Computed values

When orthorhombic K3Na2SnAs3 (Cmce, no. 64) is calculated with r²SCAN+rVV10, the bulk over shear modulus is 1.72, the longitudinal sound speed is 3.60 km/s, the transverse sound speed is 2.06 km/s, the mean sound speed is 2.29 km/s, the Debye temperature is 221 K and the minimum lattice thermal conductivity is 0.45 W/(m K).
We ran r²SCAN+rVV10 on orthorhombic SrAu2SnSe4 (I222, no. 23) and found that its bulk over shear modulus is 3.37, its longitudinal sound speed is 2.50 km/s, its transverse sound speed is 1.15 km/s, its mean sound speed is 1.30 km/s, its Debye temperature is 128 K and its minimum lattice thermal conductivity is 0.29 W/(m K).